* fluorite CaF2, vacancy-oxygen pair (VF–OF), in its lowest form at each charge: DFT (r2SCAN) (remark: not checked against measurements) lowest principal value of the elastic dipole (positive if it expands the crystal) (charge 0) -0.2 eV, middle principal value of the elastic dipole (positive if it expands the crystal) (charge 0) 1.0 eV, highest principal value of the elastic dipole (positive if it expands the crystal) (charge 0) 1.2 eV
* ordered Hf0.5Zr0.5O2 (space group Pc), magnesium-carbon pair (MgHf–CO), an ordered alloy, in its lowest form at each charge: hybrid DFT (HSE06) (remark: the supercell may bias an open shell's anisotropy; not checked against measurements) lowest principal value of the elastic dipole (positive if it expands the crystal) (charge -1, Fermi level at the valence band top) -1.7 eV, middle principal value of the elastic dipole (positive if it expands the crystal) (charge -1, Fermi level at the valence band top) 10.7 eV, highest principal value of the elastic dipole (positive if it expands the crystal) (charge -1, Fermi level at the valence band top) 15.9 eV